DFT results

At the MEAM (force field) level, the (100) surface of TiPt5 [Cmmm] (5.8 Å film) shows a surface energy of 2.6 J/m2.
According to r2SCAN, AlNNbTi (11-20) [P-6m2] (film thickness 6.0 Å) has a surface energy of 2.3 J/m2.
According to MACE-MPA-0 (machine-learned potential), the (001) surface of Pd4Cu3In2 [C2/m] (15.9 Å film) has a surface energy of 1.2 J/m2.
At the HSE06 level, the (010) surface of YInSe3 [P21/m] (6.2 Å film) shows a surface energy of 0.5 J/m2.
At the r2SCAN level, the (010) surface of Sr6SeTe5 [C2/m] (13.9 Å film) shows a surface energy of 0.6 J/m2.
According to sX-LDA, Ga2InP2Sb (010) [Cm] (film thickness 6.2 Å) (remark: doubtful: it includes the strain energy of another functional's geometry) has a surface energy of 0.8 J/m2.
According to r2SCAN, Cl6CrCsV (11-20) [P312] (film thickness 6.2 Å) has a surface energy of 0.3 J/m2.
According to PBEsol+D3(BJ), BMg3N3 (0001) [P63/m] (film thickness 8.9 Å) (remark: doubtful: it includes the strain energy of another functional's geometry) has a surface energy of 1.3 J/m2.
According to HSE06, BaCaCuO3 (100) [C2/m] (film thickness 18.6 Å) (remark: doubtful: it includes the strain energy of another functional's geometry) has a surface energy of 0.5 J/m2.
According to vdW-DF3-opt1, N2NbY (010) [Pnma] (film thickness 8.1 Å) (remark: doubtful: it includes the strain energy of another functional's geometry) has a surface energy of 2.3 J/m2.
According to PET-OMat-S (machine-learned potential), EuHgPb (10-10) [P63mc] (film thickness 4.3 Å) has a surface energy of 0.6 J/m2.
At the PET-OMAD-S (machine-learned potential) level, the (10-10) surface of TaIrRh [P63/mmc] (11.4 Å film) shows a surface energy of 2.6 J/m2.
According to HSE03, AgHfSc (001) [Pnma] (film thickness 12.0 Å) (remark: doubtful: it includes the strain energy of another functional's geometry) has a surface energy of 2.2 J/m2.
At the LDA level, the (100) surface of CoCu4Al5 [C2/m] (15.0 Å film) (remark: doubtful: it includes the strain energy of another functional's geometry) shows a surface energy of 1.9 J/m2.
According to r2SCAN, Ag3AsS4 (100) [I-42m] (film thickness 11.3 Å) has a surface energy of 0.4 J/m2.
According to mBEEF, Br2KLi (010) [Cmcm] (film thickness 14.5 Å) (remark: doubtful: it includes the strain energy of another functional's geometry) has a surface energy of 0.3 J/m2.
At the PET-OMat-S (machine-learned potential) level, Cd2EuSb2 (0001) [P-3m1] (film thickness 7.4 Å) shows a surface energy of 0.3 J/m2.
At the PET-OMat-S (machine-learned potential) level, the (010) surface of Cs2PdBi2 [Cmcm] (22.7 Å film) shows a surface energy of 0.1 J/m2.
According to r2SCAN+D3(BJ)-ATM+SOC, the (101) surface of LuAgTe2 [P-421m] (7.7 Å film) (remark: doubtful: it includes the strain energy of another functional's geometry) has a surface energy of 0.6 J/m2.
At the HISS level, KNaPdSe2 (110) [Cmc21] (film thickness 14.3 Å) (remark: doubtful: it includes the strain energy of another functional's geometry) shows a surface energy of 0.9 J/m2.
According to r2SCAN, Al4CuNi4Pt (010) [Amm2] (film thickness 7.6 Å) has a surface energy of 1.9 J/m2.
At the BEEF-vdW level, Hf3Si2 (100) [P4/mbm] (film thickness 17.4 Å) (remark: doubtful: it includes the strain energy of another functional's geometry) shows a surface energy of 2.5 J/m2.
According to r2SCAN, GaNbZr (100) [I4/mmm] (film thickness 7.6 Å) has a surface energy of 2.2 J/m2.
According to PET-MAD-S 1.6 (machine-learned potential), the (101) surface of Ca4InSb [P4/mmm] (8.6 Å film) has a surface energy of 0.5 J/m2.
At the r2SCAN+rVV10 level, Cl6CoLiRb2 (11-20) [P-3m1] (film thickness 10.3 Å) shows a surface energy of 0.3 J/m2.
According to r2SCAN, Ge2Ru2Sr (100) [I4/mmm] (film thickness 8.6 Å) has a surface energy of 1.7 J/m2.
According to PBEsol+D3, GaP (001) [P42/mnm] (film thickness 7.7 Å) (remark: doubtful: it includes the strain energy of another functional's geometry) has a surface energy of 1.0 J/m2. As measured, GaP (F-43m) has a surface energy of 0.94 J/m² ((110) face, fracture energy, fracture experiments).
According to PBEsol+D3(BJ), AsSn (10-10) [P63/mmc] (film thickness 10.3 Å) (remark: doubtful: it includes the strain energy of another functional's geometry) has a surface energy of 1.0 J/m2.
According to HISS, N4TaTi4 (100) [I4/m] (film thickness 6.6 Å) (remark: doubtful: it includes the strain energy of another functional's geometry) has a surface energy of 2.5 J/m2.
According to PBEsol, Ag4Ge2La3Sn2 (110) [C2/m] (film thickness 6.5 Å) has a surface energy of 1.1 J/m2.
At the r2SCAN+SOC level, Ru4V3Zn (11-20) [R-3m] (film thickness 10.5 Å) (remark: doubtful: it includes the strain energy of another functional's geometry) shows a surface energy of 2.7 J/m2.
According to optB88-vdW, In3MgSn2 (010) [Cmmm] (film thickness 21.4 Å) (remark: doubtful: it includes the strain energy of another functional's geometry) has a surface energy of 0.4 J/m2.